Computed values

| compound | symmetry | system | theory | remark | result |
|---|---|---|---|---|---|
| AgCu3O2 | Cmce | +2% biaxial strain in the (001) plane, other dimensions held | r2SCAN | doubtful | E_strain 5.952 meV per atom |
| Y3Sc2AlN6 | Cm | biaxially strained by +0.8% in the (100) plane | r2SCAN | - | E_strain 1.766 meV per atom; average in-plane normal stress (+ tensile, − compressive) 2.916 GPa |